Simulation summary

Crystal; Space group; System; Method; Remark; Highest-frequency Γ mode without LO–TO splitting [1/cm]
LiCuCl2; P4/mmm; -; optB88-vdW; without LO-TO splitting; 222
BaSrZr2O6; P4/mmm; -; rigid-ion Morse (force field); without LO-TO splitting; 871
L10 PtZn; P4/mmm; +2% biaxial strain in the (001) plane, other dimensions held; PET-OMat-S (machine-learned potential); without LO-TO splitting; 168
CdS2Sn; R3m; [1-100] axis strained uniaxially by +0.75%; PBE+D3(BJ); without LO-TO splitting; 299
Co8Nb2TiW; P3m1; -; SevenNet-0 (machine-learned potential); without LO-TO splitting; 341
ordered Ga0.75Al0.25N; P3m1; (0001) biaxial strain, ε_∥ = +3%, ε_⊥ = 0; PET-MAD-S 1.6 (machine-learned potential); without LO-TO splitting; 732
RuZrMo4N6; P3m1; -; MACE-MPA-0 (machine-learned potential); without LO-TO splitting; 587
GeSiO4; Cmmm; +2.4% uniaxial strain along [001]; MACE-MPA-0 (machine-learned potential); without LO-TO splitting; 852
Au3Co3Sb2; P4mm; -; PET-OMat-S (machine-learned potential); without LO-TO splitting; 202
NiCuZn2; Pmmm; +1.2% biaxial strain in the (010) plane; vdW-DF-cx; without LO-TO splitting; 260
SbBr3 (antimony tribromide); C2/m; [100] axis strained uniaxially by -1.6%; PBE+D3(BJ); without LO-TO splitting; 196
Cd3Hg3S5Te; P3m1; -; Stillinger-Weber (force field); without LO-TO splitting; 366